DFT results

gas-phase reaction Sc(Me-amd)3 → Sc(CH3NC(CH3)NCH2)(Me-amd) + HMe-amd, HMe-amd: N,N'-dimethylacetamidine, Me-amd: N,N'-dimethylacetamidinate by transition-state theory on PBE0-D3(BJ) with Lindemann falloff (remark: the same calculation in ωB97M-V missed its lab check on main-group rates; the saddle lies below the separated products; a bond opens before this saddle, over an unknown barrier) => lg(k_upper / s⁻¹) at 300 °C, 100 Pa of N2 -8.2
H-covered Si(001)-2×1, with its top layer of Ge, reaction H* + H* → H2(g) (recombinative desorption) at the two atoms of one dimer (Ge-H and Ge-H), surface supercell of 2.36 nm² by transition-state theory on HSE06-D3(BJ)//r²SCAN+rVV10 (remark: r2SCAN+rVV10 missed its lab check on barriers) => log₁₀ of the first-order rate constant for barrier crossing at 400 °C, in s⁻¹ -3.0, log₁₀ of the first-order rate constant for barrier crossing at 600 °C, in s⁻¹ 0.8, log₁₀ of the first-order rate constant for barrier crossing at 800 °C, in s⁻¹ 3.2, log₁₀ of the first-order rate constant for barrier crossing at 1000 °C, in s⁻¹ 4.9
gas-phase reaction [Y(NEt2)3]2 → 2 Y(NEt2)3 by PBE0-D3(BJ) (remark: not checked against measurements) => Δ_dissH(298 K) 215.9 kJ/mol, entropy change of the reaction at 298 K and 1 bar 214 J/(mol K)
B at the Σ13 (431)[-111] symmetric tilt grain boundary in bcc Mo, 0.99 solute atoms per nm² by r2SCAN (remark: this method missed its lab check) => strongest-binding-site segregation energy, relative to the most stable site in bulk Mo (negative if bound) -2.60 eV
amorphous InGaZnO4 generated with a cooling rate of 270 K/ps, Ga atom (neighbours O at 1.83, 1.87, 1.89 and 1.91 Å; nearest metal In at 2.79 Å; 3.52 Å from the defect) at interstitial H (charge +1; as a hydroxyl; nearest metals In at 2.7 Å, Zn at 2.8 Å, In at 2.8 Å, In at 3.1 Å and In at 3.1 Å) by HSE06 on r²SCAN geometries (remark: such values missed their lab check; a learned potential made the glass; includes a lasting rearrangement of the glass) => C_Q(⁷¹Ga) 18.6 MHz, η_Q 0.43
anti-aligned SnS2 bilayer in the AbC AcB registry, stacking listed bottom to top, anions in uppercase, under an out-of-plane electric field D/ε0, positive pointing up, fixed atomic positions by LDA (remark: not checked against measurements) => out-of-plane electronic sheet polarizability divided by ε_0 (slope of the potential step as a function of field) 9.77 Å
amorphous InGaZnO_x (In/Ga/Zn molar ratio 2/3/1), O vacancy holding one H (charge 0; as H on metal; the missing O was bonded to 1 In and 2 Ga; nearest metals In at 1.8 Å, Ga at 1.9 Å, Ga at 2.4 Å, Zn at 2.8 Å and In at 3.0 Å) by HSE06 on r²SCAN geometries (remark: not checked against measurements; a learned potential made the glass; this form is never the stable one in HSE06) => standard deviation σ of the entire In, Ga and H hyperfine pattern in ESR 134.3 mT, rms width of the whole ESR spectrum from In, Ga and H hyperfine coupling with the dominant nucleus omitted 64.8 mT, spin participation number divided by the number of atoms in the cell (N ≈ 170) 0.049
the gas-phase dissociative ionization e⁻ + WOCl4(OH2) → WCl4(OH2)⁺ + O + 2 e⁻ by ωB97M-V//ωB97X-D3(BJ) (remark: not checked against measurements) => minimum energy thermochemically required for the reaction at 0 K 13.55 eV
the gas-phase dissociative ionization e⁻ + Ta(NEt)F3 → Ta(NEt)F2 + F⁺ + 2 e⁻ by r²SCAN-D4//ωB97X-D3(BJ) (remark: not checked against measurements) => minimum energy thermochemically required for the reaction at 0 K 24.04 eV
silicon (Si), Zn(Si) defect, charge 0, spin 1, about C3v symmetry, nucleus: Si with 4 Si at 2.35 to 2.36 Å, 6.01 Å from the atom with the most spin, mean of 3 alike by DD-PBE0 on HSE06 geometries (remark: the ground state is unsure; sensitive to the k-mesh; the isotropic part lacks core polarization) => isotropic hyperfine constant a(²⁹Si) -3.28 MHz, anisotropic part b of the silicon-29 hyperfine interaction (where A∥ = a + 2b) -1.62 MHz
a-Si3N4 surface bearing 4.3 NH2 groups and 4.3 NH groups per nm², full inhibitor layer of acetylacetone (enol) (bound by Hacac + NH2* → C5H7O2* + NH3), 1.16 nm² surface unit cell, packing density 3.4 molecules/nm² by r²SCAN+rVV10 (remark: this method missed its lab check on layers' densities and losses; one patch of a glass that a learned potential made; the slab has a lower form; this layer may not form) => mean reaction energy per molecule -0.29 eV, ΔE_rxn for re-adsorbing the most weakly bound molecule -0.12 eV
CsCl-type IrAl(110) under a thin melt-quenched SiO2 layer deposited with about 4 extra O atoms per nm², 41 atoms/nm² layer, averaged over 2 samples, 101 Å² surface cell by PBEsol + spin-orbit coupling + Boltzmann transport (remark: the same calculation in r2SCAN missed its lab check on pure metals; a learned potential made the layer; a wider cell would probably scatter more) => diffusivity of surface scattering, 1 - p (0 if perfectly specular) 0.400, Δρ·d per surface, thick-film limit, averaged over current directions 17.34 μΩ cm nm, resistivity increase due to surface scattering times film thickness, per surface, for thick films carrying current along [001] 13.37 μΩ cm nm, resistivity increase due to surface scattering times film thickness, per surface, for thick films carrying current along [1-10] 21.18 μΩ cm nm
H on Se's site in free-standing monolayer 1T-PtSe2 by r²SCAN+rVV10 (remark: depends on the cell's size; a lower bound, as the guest's own compounds aren't counted; not checked against measurements) => E_f (q = 0, Pt-rich, μ_H from H2 gas) 1.41 eV, E_f (q = 0, Se-rich, μ_H from H2 gas) 1.94 eV
nitrogen substituting for oxygen in amorphous gallium zinc oxide with Ga:Zn = 1:1, O site originally coordinated by two Ga at 1.84 and 1.89 Å and one Zn at 1.91 Å by HSE06 (remark: a learned potential made the glass; not checked against measurements, and a related check on crystals missed; one site in one model) => transition level ε(-/+) measured from the VBM 1.83 eV
amorphous WO3 with 4.1 OH/nm² (model of the native oxide on W), 3-hexyne adsorbed, surface cell area 1.46 nm², p = 10 Pa by transition-state theory on optB88-vdW//r²SCAN+rVV10 (remark: not checked against measurements; one patch of a glass that a learned potential made) => log₁₀ of the equilibrium fractional surface coverage of the undissociated molecule at 250 °C, reactions excluded -3.6
ion-pair production in the gas phase (e + Pd(CO)4 → CO⁺ + Pd(CO)3⁻ + e) by PBE0-D3(BJ)//ωB97X-D3(BJ) (remark: not checked against measurements) => minimum energy thermochemically required for the reaction at 0 K 13.48 eV